DFT results

Task: estimate the HSE06 result for a thin (110)-oriented layer of Mg4AgIn5 (about 9 Å thick, with Sn for the outermost In).
Answer: D(E) averaged from about 0.2 eV below to about 0.2 eV above E_F 0.299 states/eV per atom